TaMn₂ Laves phase, (0001) biaxial strain, ε = +1.6% | CHGNet 0.3.0 (machine-learned potential) | lowest optical phonon at the zone centre (negative if imaginary) 24.62 cm⁻¹
ordered AlAs₀.₂Sb₀.₈ [R3m], +2% (0001) biaxial strain, out-of-plane dimension fixed | PBEsol | energy relative to the unstrained cell 8.958 meV/atom | mean in-plane stress, positive in tension 2.495 GPa